{"compound": "zinc-blende GaP", "space_group": "F-43m", "system": "vacancy of Ga next to a vacancy of P, charge +2, spin 1, about Cs symmetry, nucleus: P with 4 Ga at 2.36 to 2.37 Å, 3.87 Å from the atom with the most spin", "method": "r²SCAN on HSE06 geometries", "N↑ − N↓ in the atom's Voronoi cell [electrons]": 0.040}
{"compound": "the gas-phase oxidative addition MoBr4 + NH3 → MoH(NH2)Br4", "method": "ωB97X-D3(BJ)", "partial charge on the product's molybdenum atom (Hirshfeld scheme) [e]": 0.56}